First-principles data

| formula | system | theory | remark | result |
|---|---|---|---|---|
| HfF4(100) plus one HfF4 unit | ligand transfer F* + SiHCl(CH3)2 → Cl* + SiHF(CH3)2, which hands Cl to the added Hf atom (originally bonded to 6 F), surface area of 1.52 nm² per cell | r²SCAN+rVV10 | this method missed its lab check on barriers; a more strongly bound state lies off this path | overall barrier (largest rise from any state to a later one, desorption included) 0.80 eV |
| an intermediate of the gas-phase ligand exchange TaI5 + Al(N(CH3)2)3 → Ta(N(CH3)2)I4 + Al(N(CH3)2)2I | singlet, with both the old and the new bonds | ωB97X-D3(BJ) | - | Al-I distance (bond that the reaction forms) 2.61 Å; Al-I Mayer bond order (bond that the reaction forms) 0.62 |
| Al/Mo co-doped orthorhombic Pbcn HfO2 with 12.5% Al and 6.25% Mo on the cation sites | stress-free, Hf26Al4Mo2O64 SQS supercell, one configuration | r²SCAN+rVV10 | - | mean Bader charge of Al 2.60 e; mean Bader charge of Hf 2.73 e; mean Bader charge of Mo 2.88 e; mean Bader charge of O -1.36 e |
| tetragonal (P42/nmc) HfO2 with Ba on 6.25% of the cation sites and compensating vacancies on 3.12% of the O sites | clamped to the polar phase's (001) plane at +2% biaxial strain, in its own lowest orientation, one quasi-random Hf30Ba2O62 cell | PBEsol | the same calculation in r2SCAN+rVV10 missed its lab check; the tetragonal cell is distorted, and is tetragonal only on average | energy relative to the polar Pca21 film 3.7 meV per formula unit |